[optB88-vdW] BaS3Se3Ta2 (Cm) (remark: doubtful: it includes the strain energy of another functional's geometry): energy of mixing ΔE_mix (reference states: BaTa2S6 and BaTa2Se6, both in space group C2/m) = -23.00 meV atom⁻¹
[HSE06 hybrid DFT] BaS4Se2Ta2 (Cm) (remark: doubtful: the cell and its end members may not have kept one structure): energy of mixing ΔE_mix (reference states: BaTa2S6 and BaTa2Se6, both in space group C2/m) = -6.093 meV atom⁻¹